Computed values

gaseous MoF5(SH), name: pentafluoro(sulfanyl)molybdenum by G0W0@ωB97X-D3(BJ)//ωB97X-D3(BJ) (remark: not checked against measurements) -> binding energy of occupied level 7, counted from the highest, with levels of like energy grouped 15.6 eV, binding energy of occupied level 8, counted from the highest, with levels of like energy grouped 16.2 eV, binding energy of occupied level 9, counted from the highest, with levels of like energy grouped 16.7 eV, binding energy of occupied level 10, counted from the highest, with levels of like energy grouped 17.7 eV, binding energy of occupied level 11, counted from the highest, with levels of like energy grouped 18.1 eV, binding energy of occupied level 12, counted from the highest, with levels of like energy grouped 18.8 eV
a-InGaZnO (In:Ga:Zn = 5:1:6), Zn atom (bonded to 4 O; 2.43 Å from the defect) at interstitial H (charge +1; as a hydroxyl; nearest metals Zn at 2.4 Å, Zn at 2.4 Å, In at 2.6 Å, Ga at 2.7 Å and In at 2.9 Å) by r²SCAN (remark: such values missed their lab check; a learned potential made the glass; the sign means little, as η is near 1) -> ⁶⁷Zn NQCC (C_Q) 13.4 MHz, electric-field-gradient (EFG) asymmetry η 0.92